Computed values

| Compound | Space group | System | Functional | Remark | Result | expt. |
|---|---|---|---|---|---|---|
| Ta5NbN3 | Cm | - | GGA-PBE | - | electronic DOS in a window of about ±0.4 eV centered on the Fermi energy 0.378 states/eV per atom | - |
| cubic FePtNi6 | Fm-3m, no. 225 | cobalt substitutional on platinum, 1 of 4 replaced | GGA-PBEsol | - | a 7.061 angstrom; average distance from the impurity site to the 12 nearest atoms 2.448 angstrom; change in cell volume per atom -1.532 % | - |
| ScIn2Al3N6 | Cm | - | PET-OMat-S (machine-learned potential) | - | ΘD (elastic) 556.2 K | - |
| trigonal NbSiC2 | P3m1, no. 156 | - | DFT-LDA | - | formation energy 0.03 eV/atom | - |
| KBi2 | Fd-3m | - | r²SCAN | doubtful: the k-mesh, or the interpolation on it, may be too coarse | mean atomic volume 35.7 Å³ per atom | - |
| monoclinic Pb3Sn2S4Se | Cm, no. 8 | neutral vacant lead site (site 3 of 3), 30-atom host supercell, chemical potentials taken from the elemental phases | GGA-PBE | - | E_f 1.54 eV | - |
| boron monophosphide | - | germanium substitutional on boron in a sheet, 1 of 16 replaced | r²SCAN | doubtful | total spin magnetic moment of the cell 1 μB | - |
| beta-gallia(100) surface | C2/m, no. 12 | film 18.2 angstroms in thickness | HSE06@PBE | - | computed energy gap 3.66 eV | bulk Ga2O3 (β, C2/m): optical gap 4.7 eV (single crystal, (100) face, UV transmission) |